Calculated properties

| formula | symmetry | theory | enthalpy of formation [eV per atom] | measured |
|---|---|---|---|---|
| LaLuCu₂O₂S₂ | P4mm, no. 99 | HSE06 | -2.17 | - |
| GaSbSeTe2 | C2/m | rVV10 | -0.22 | - |
| Zn₄LaCd | P4/mmm, no. 123 | HSE06 | -0.10 | - |
| RbAcTe₂ | P6₃/mmc, no. 194 | HSE06 | -1.72 | - |
| Ca₂Al₃ | Fdd2, no. 43 | PBEsol | -0.25 | - |
| SrPd₂As₂ | I4/mmm, no. 139 | SCAN | -0.87 | - |
| AuAlO₂ | Pna2₁, no. 33 | optPBE-vdW | -1.91 | - |
| Na₂HfBrI₅ | I4mm, no. 107 | r²SCAN | -1.39 | - |
| Cd₃Mg₂STe₄ | R3m, no. 160 | r2SCAN+rVV10 | -0.77 | - |
| Sr₂AgGa | Amm2, no. 38 | r²SCAN | -0.34 | - |
| CaMnCoP₂ | I-4m2, no. 119 | PET-OMat-S (machine-learned potential) | -0.87 | - |
| Ba3SeO6 | R-3 | PBEsol | -2.14 | - |
| YSc2InN4 | P-42m | PBEsol | -1.21 | - |
| SrPd₂GeP | I4mm, no. 107 | AM05 | -0.81 | - |
| Mg₂Ge₂P₃Bi | C2, no. 5 | PBEsol | -0.17 | - |
| Na₂PtBr₆ | R-3, no. 148 | rVV10 | -1.15 | Na2PtBr6 (phase not stated): formation enthalpy -221.8 kcal/mol (298 K) |